Simulation summary

When the mercury tin zinc selenide HgSn2ZnSe4 (space group P4/nmm, tetragonal) is calculated with MACE-MPA-0 (machine-learned potential) (remark: doubtful: it includes the strain energy of another functional's geometry), the energy of formation is -0.16 eV/atom.